Computed values

According to r²SCAN+rVV10, monoclinic InBa2SbO (P2_1/m) has a quadrupole coupling size (Sb) of 208 MHz, a highest NQR line (Sb) of 62.3 MHz, a field gradient Vzz (O) of 5.67 ×10²¹ V/m², a field gradient's asymmetry (O) of 0.33, a quadrupole coupling size (O) of 3.51 MHz and a highest NQR line (O) of 1.03 MHz. According to r²SCAN+U, trigonal NiMgNaAtO6 (P312) has a quadrupole coupling size (Mg) of 5.40 MHz, a highest NQR line (Mg) of 1.62 MHz, a field gradient Vzz (Ni) of -0.152 ×10²¹ V/m², a field gradient's asymmetry (Ni) of 0.13, a quadrupole coupling size (Ni) of 0.597 MHz and a highest NQR line (Ni) of 0.299 MHz.